First-principles data

reaction Ru(C2H5)Cp(CO)2* → Ru(C2H5)Cp(CO)* + CO* on Ru(0001) precovered with 10.1 O per nm², 1.59 nm² cell by harmonic transition-state theory on rev-vdW-DF2 (remark: this method missed its lab check on clean surfaces' barriers; any barrier to entering the layer is left out; may be too fast, as any rise to the separated fragments isn't counted) → log₁₀ of the reaction probability per gas-surface collision at 300 °C, without blocking by the layer 0.0
reaction Mo(PhMe)2* → Mo(PhMe)* + PhMe* on Mo(110) precovered with 9.1 O per nm², 1.75 nm² cell by harmonic transition-state theory on r2SCAN+rVV10//rev-vdW-DF2 (remark: the same calculation in rev-vdW-DF2 missed its lab check on clean surfaces' barriers; the barrier may be too high, as the path starts above the reactants' lowest state; the path may rise further; any barrier to entering the layer is left out; only an estimate, as no saddle converged; may be too fast, as any rise to the separated fragments isn't counted) → log₁₀ of the reaction probability per gas-surface collision at 300 °C, without blocking by the layer -2.6
reaction Ir(MeCp)(cod)* → Ir(cyclo[C(CH2)CHCHCHCH])(cod)* + H* on Ir(211) precovered with 7.7 CO per nm², 1.82 nm² cell, cod: 1,5-cyclooctadiene by harmonic transition-state theory on rev-vdW-DF2 (remark: this method missed its lab check on clean surfaces' barriers; any barrier to entering the layer is left out; may be too fast, as any rise to the separated fragments isn't counted) → log₁₀ of the reaction probability per gas-surface collision at 300 °C, without blocking by the layer 0.0